Simulation summary

[GGA-PBEsol] Ta2AlC (R3m, No. 160): density of states within about 0.2 eV of the Fermi energy = 0.335 states/eV per atom, avg. Fermi velocity v_F = 5.631 10⁵ m/s